DFT results

r²SCAN run on (Gd0.375Y0.625)2WO6 [P212121], configurationally random alloy finished: spin magnetisation per atom = 0.00 μ_B/atom